Computed values

Compound  Symmetry  Case  Method  Remark  Result
cubic MgZn$_7$Se$_8$ (magnesium zinc selenide)  F-43m  Pb at the Zn position (Pb$_\text{Zn}$), an ordered alloy, on the 4b site with 4 Se neighbours at a mean 2.47 Å  DD-RSH-CAM  a further charge may be stable  q$_{max}$ (stable charge states) 2 e; lowest charge state that is stable 0.00 e
gaseous BCl(NH2)2  -  name: diaminochloroborane  binary-encounter-Bethe (BEB) theory on G0W0 levels//ωB97X-D3(BJ)  not checked against measurements  total electron-impact ionization cross section Q$_{ion}$(70 eV) 10.8 Å²; total electron-impact ionization cross section Q$_{ion}$(100 eV) 10.5 Å²; total electron-impact ionization cross section Q$_{ion}$(200 eV) 8.27 Å²; total electron-impact ionization cross section Q$_{ion}$(500 eV) 4.84 Å²; total electron-impact ionization cross section Q$_{ion}$(1000 eV) 2.93 Å²
clean Mo(110)  -  band of the C-C stretch of CH bonded to two C and Mo (mixed with the bend of CH bonded to two C and Mo; bend of CH bonded to two C and two Mo; the 3rd highest in wavenumber of 3 such; one mode per cell) at the reacting site after the step aniline → NHPh* + H* (aniline dissociates at a bond to H), 1.1 nm² cell  r2SCAN+rVV10  not checked against measurements; the product may have lower forms  infrared intensity per cell for polarization perpendicular to the surface 0.0 km/mol
amorphous In-Ga-Zn oxide (In:Ga:Zn = 3:1:1)  -  In atom (bonded to 6 O at 2.04 to 2.33 Å), defect-free, quenched sample 5  HSE06 on r2SCAN geometries  such values missed their lab check, which had only other elements; a learned potential made the glass  QCC C_Q for In-115 198 MHz
C substituting for O, with H added, near the a-HfO$_2$/a-InGaZn$_4$O$_7$ interface  -  3.7 Å into the amorphous InGaZn4O7 from interface 1  HISS  one site in one model; includes a wider rearrangement of the stack; an unsure charge correction; not checked against measurements  H binding energy at fixed charge state q = +4 (free-atom reference, positive = bound) 0.61 eV
hydroxylated monoclinic ZrO$_2$(-111) surface (4.5 bridging OH/nm²)  -  surface Zr atom (bonded to 6 O, and to N of the adsorbate; 1.3 Å below the adsorbate-free surface's top heavy atom) beside the adsorbed product of the step O-H* + O-Zr(C5H5)(NMe2)2* → (O)2Zr(C5H5)(NMe2)* + HNMe2 (earlier: ZrCp(NMe2)3 binds at O-H and loses NMe2 as HNMe2), coverage 0.75 per nm²  PBEsol ΔSCF on r2SCAN+rVV10 geometries  its lab check passed, but had no case like this; the product may have lower forms; less sure for a transition metal in a compound  Zr 3d5/2 binding energy shift relative to the substrate peak -0.01 eV
bare NiAl(110)  -  C atom (bonded to H, 2 C and Mg; one of 5 alike) of adsorbed MgCp2 (with a ligand detached from its metal), coverage 1.08 per nm²  r2SCAN on r2SCAN+rVV10 geometries  partly dissociated, with a bond stretched by over 18%  C Bader charge (ground state) -0.28 e; Bader charge on core-ionised C, counting the hole's positive charge -1.32 e; Bader electrons gained by the adsorbate upon core-hole creation (overestimates the charge transfer) 0.50; full span of initial-state C 1s XPS shifts within the set of like atoms (highest − lowest) 0.12 eV
hexagonal Ti  P6$_3$/mmc  Cd diffusion via vacancies, on Ti's site, paired with a vacancy of Ti  RPBE on r2SCAN geometries  the same calculation in r2SCAN missed its lab check on differences between solutes; a structure wasn't relaxed in its final electronic state  activation energy for diffusion including vacancy formation, thermal equilibrium vacancies 2.60 eV; extrinsic diffusion activation energy (fixed vacancy concentration) 0.51 eV